Calculated properties

HSE06-D3(BJ)//r²SCAN+rVV10 gives a neutral Te atom on Si's site in clean silicon(001)-2×1 with its top two layers of germanium (in-plane supercell area 2.36 nm²) (remark: r2SCAN+rVV10 missed its lab check; includes a rearrangement of the surface; its electronic state is in doubt; may include the trapping of the dopant's carrier) an E_seg, 9th → 3rd layer, under a dimer row (negative if favorable) of -1.34 eV. rev-vdW-DF2//r²SCAN+rVV10 gives a neutral Pb atom on Si's site in clean strained-Si (001) surface (2×1, +1.5% in-plane strain) (in-plane supercell area 2.44 nm²) (remark: r2SCAN+rVV10 missed its lab check; includes a rearrangement of the surface) an E_seg, 9th → 3rd layer, under a dimer row (negative if favorable) of -0.24 eV. RPBE//r²SCAN+rVV10 gives a neutral In atom on Si's site in clean Si(001)-2×1, strained by +3.0% in its plane (2.51 nm² cell) (remark: r2SCAN+rVV10 missed its lab check; a bare dimer is flat rather than buckled in some state; a structure isn't fully relaxed; includes a rearrangement of the surface; its electronic state is in doubt; on this stretched face a flat dimer may be lower; the reference has a trapped carrier, so it depends on that one's depth) an E_seg, 9th → 3rd layer, under a dimer row (negative if favorable) of -0.98 eV.